Simulation summary

formula	system	theory	remark	average bond length of 3-fold coordinated O at the negative polar surface [Å]	mean net atomic charge from Bader analysis for oxygen bonded to 3 cations on the face at the negative end of the polarisation [e]	average bond length of 4-fold coordinated O at the negative polar surface [Å]	mean net atomic charge from Bader analysis for oxygen bonded to 4 cations on the face at the negative end of the polarisation [e]
substrate-free film comprising 5 (111) cation planes of the cubic HfO2 crystal (P-43m)	at -6% biaxial strain, bare, held to its symmetry	r²SCAN+rVV10	not checked against measurements; keeps its phase only while its symmetry is held	2.14	-1.33	2.20	-1.33